Crystal & Space group & Functional & D(EF) [per eV per atom] \\
\hline
YCoC₂ & Cmcm & DFT (r2SCAN) & 0.11 \\
BaPd₂Si₂ & C2/c & DFT (r2SCAN) & 0.34 \\